* TiIrGe (P-6m2), +1.5% uniaxial strain along [0001]: r2SCAN average DOS within approximately ±0.2 eV of the Fermi level 0.709 states/eV per atom, mean Fermi velocity ⟨vF⟩ 3.954 10⁵ m/s, strain energy 3.470 meV per atom, uniaxial stress σ (positive in tension) 4.615 GPa
* BaVO2H (#123): r2SCAN+SOC average DOS within approximately ±0.2 eV of the Fermi level 0.340 states/eV per atom, maximum local spin moment 1.829 Bohr magnetons, largest single-atom μ_orb (magnitude) 0.018 Bohr magnetons
* A15 V3Au (Pm-3n): PBEsol+SOC (remark: doubtful: the average over energy may be far from the value at the Fermi level itself, and can even change the other way) average DOS within approximately ±0.2 eV of the Fermi level 1.788 states/eV per atom
* Nb2Ni (I4/mcm), +2.4% biaxial strain in the (100) plane: LDA average DOS within approximately ±0.2 eV of the Fermi level 1.208 states/eV per atom
* Sr2Ru2NiIrAs4 (#21), (010) in-plane biaxial strain of -2.4%: rev-vdW-DF2 average DOS within approximately ±0.2 eV of the Fermi level 0.523 states/eV per atom, strain energy 8.825 meV per atom, mean in-plane stress (negative in compression) -3.295 GPa
* PtAu3 (#123): HSE06 average DOS within approximately ±0.2 eV of the Fermi level 0.314 states/eV per atom, mean Fermi velocity ⟨vF⟩ 10.36 10⁵ m/s
* alpha-yttrium dicarbide, +2% strain along the [110] axis, no transverse cell relaxation: MS2 average DOS within approximately ±0.2 eV of the Fermi level 0.257 states/eV per atom, mean Fermi velocity ⟨vF⟩ 9.252 10⁵ m/s
* Ti2NiSi2 (P4/mbm): r2SCAN-L average DOS within approximately ±0.2 eV of the Fermi level 0.559 states/eV per atom